Calculated properties

With r2SCAN+rVV10, we obtain for initially bare Ru(10-10), after adsorbing 26.2 H per nm² (0.92 nm² cell) (remark: from a provisional projection; r2SCAN+rVV10's magnetism here may be an artefact) an average H–Ru ICOHP of added H bonded to 1 Ru of -3.20 eV and a mean ICOBI per H–Ru bond, added H with 1 Ru neighbours of 0.60.